DFT results

- Si, substitutional magnesium impurity (Mg$_{Si}$), in its lowest form at each charge: DD-r2SCAN trap level E$_{t}$ − E$_{v}$ (-/2-) 0.77 eV, pressure coefficient of ε(-1/-2) − E$_{V}$ -3 meV/GPa, pressure coefficient of E$_{C}$ − ε(-1/-2) -14 meV/GPa
- baddeleyite-type HfO$_{2}$, substitutional tungsten impurity at the hafnium site (W$_{Hf}$), net spin 2 μB at charge -2 and 1 μB at charge -3, in a metastable form at charge -3: HSE06 hybrid DFT (remark: one charge is never the lowest (negative U); the same atoms are lower as another defect; one charge would lose its carrier to a band) trap level E$_{t}$ − E$_{v}$ (2-/3-) 5.73 eV, trap depth E$_{c}$ − E$_{t}$ (2-/3-) -0.01 eV
- cassiterite (SnO$_{2}$), substitutional sulfur impurity at the oxygen site (S$_{O}$): DD-RSH-CAM (remark: an unsure finite-size correction; the host's gap may be too wide) trap level E$_{t}$ − E$_{v}$ (6+/4+) 2.10 eV, trap depth E$_{c}$ − E$_{t}$ (6+/4+) 2.05 eV
- alpha-Al$_{2}$O$_{3}$ [R$\bar{3}$c], rhodium in an interstitial position (Rh$_{i}$), net spin 1 μB at charge 0 and 0 μB at charge -1: r2SCAN meta-GGA (remark: this method missed its lab check) trap level E$_{t}$ − E$_{v}$ (0/-) 4.97 eV, trap depth E$_{c}$ − E$_{t}$ (0/-) 2.19 eV
- an adatom of Mo on free-standing monolayer 2H-WSe2: r2SCAN+rVV10 (remark: the same atoms are lower as another defect; such values missed their lab check) trap level E$_{t}$ − E$_{v}$ (+/0) 0.67 eV, trap depth E$_{c}$ − E$_{t}$ (+/0) 1.04 eV, CTL (+1/0) w.r.t. vacuum -4.68 eV
- indium phosphide InP, substitutional platinum impurity at the indium site (Pt$_{In}$): HSE06 hybrid DFT (remark: spin-orbit coupling matters here, and is left out; less sure for a partly filled d or f shell) trap level E$_{t}$ − E$_{v}$ (+/0) 0.38 eV, trap depth E$_{c}$ − E$_{t}$ (+/0) 1.04 eV, trap level E$_{t}$ − E$_{v}$ (0/-) 0.79 eV, trap depth E$_{c}$ − E$_{t}$ (0/-) 0.62 eV
- Hf1 O4 Si1 [I4$_{1}$/amd], boron in an interstitial position (B$_{i}$): G0W0 from r2SCAN + r2SCAN relaxation energies (remark: a lower state may be missing; an unsure finite-size correction; the host's gap may be too narrow; not converged with the cell's size; not checked against measurements) trap level E$_{t}$ − E$_{v}$ (3+/+) 4.88 eV
- ordered Hf$_{0.5}$Zr$_{0.5}$O$_{2}$ [Cmmm], substitutional bismuth impurity at the zirconium site (Bi$_{Zr}$): G0W0 from r2SCAN + r2SCAN relaxation energies (remark: spin-orbit coupling matters here, and is left out; the host's gap may be too narrow; not converged with the cell's size; not checked against measurements) trap level E$_{t}$ − E$_{v}$ (+/-) 1.99 eV
- 3C-SiC, tantalum in an interstitial position (Ta$_{i}$): r2SCAN with HSE06 band edges (remark: a lower state may be missing; spin-orbit coupling matters here, and is left out; less sure for a partly filled d or f shell; an unsure finite-size correction; a charge may not be stable) trap level E$_{t}$ − E$_{v}$ (5+/4+) 0.44 eV, trap depth E$_{c}$ − E$_{t}$ (5+/4+) 1.79 eV, trap level E$_{t}$ − E$_{v}$ (4+/3+) 0.55 eV, trap depth E$_{c}$ − E$_{t}$ (4+/3+) 1.67 eV
- gallium nitride GaN, nitrogen interstitial (N$_{i}$), net spin 1 μB at charge +2 and 2 μB at charge +1: HISS (remark: this method missed its lab check) trap level E$_{t}$ − E$_{v}$ (2+/+) 0.55 eV, trap depth E$_{c}$ − E$_{t}$ (2+/+) 3.51 eV
- InAl7N8 [Cm], Sb on Al's site, an ordered alloy, on the 2a site with 4 N neighbours at a mean 1.91 Å: G0W0 from r2SCAN + r2SCAN relaxation energies (remark: the host's gap may be too narrow; not converged with the cell's size; not checked against measurements) trap level E$_{t}$ − E$_{v}$ (2+/+) 2.94 eV, trap level E$_{t}$ − E$_{v}$ (+/0) 3.02 eV
- FeSi-type RuSi [P213], interstitial Ni: DD-RSH-CAM (remark: an unsure finite-size correction; a lower state may be missing; spin-orbit coupling matters here, and is left out; less sure for a partly filled d or f shell; a charge may not be stable; this method missed its lab check) trap level E$_{t}$ − E$_{v}$ (0/2-) 0.43 eV, trap depth E$_{c}$ − E$_{t}$ (0/2-) 0.04 eV
- Y adatom defect on a suspended 1T-SnS$_{2}$ monolayer: dielectric-dependent range-separated hybrid r2SCAN (remark: depends on the cell's size; such values missed their lab check) trap level E$_{t}$ − E$_{v}$ (0/-) 3.16 eV, trap depth E$_{c}$ − E$_{t}$ (0/-) 0.43 eV, CTL (0/-1) w.r.t. vacuum -4.87 eV
- Ta_W defect in a free-standing 2H-WS$_{2}$ monolayer: r2SCAN+rVV10 (remark: depends on the cell's size; such values missed their lab check) trap level E$_{t}$ − E$_{v}$ (+/0) -0.28 eV, trap depth E$_{c}$ − E$_{t}$ (+/0) 2.25 eV, CTL (+1/0) w.r.t. vacuum -6.23 eV
- BN [F-43m], vanadium (V, which isn't a vacancy) on B's site, in its lowest form at each charge: DD-r2SCAN (remark: not checked against measurements) trap level E$_{t}$ − E$_{v}$ (+/0) 2.16 eV, pressure coefficient of ε(+1/0) − E$_{V}$ 5 meV/GPa, pressure coefficient of E$_{C}$ − ε(+1/0) -1 meV/GPa
- zinc oxide ZnO, substitutional arsenic impurity at the oxygen site (As$_{O}$), in its lowest form at each charge: HSE06 hybrid DFT (remark: not checked against measurements) trap level E$_{t}$ − E$_{v}$ (0/-) 2.00 eV, pressure coefficient of ε(0/-1) − E$_{V}$ -1 meV/GPa, pressure coefficient of E$_{C}$ − ε(0/-1) 17 meV/GPa; vs experiment: ZnO (P63mc): defect level above the valence band 180 meV (for As, acceptor, from temperature dependence of photoluminescence)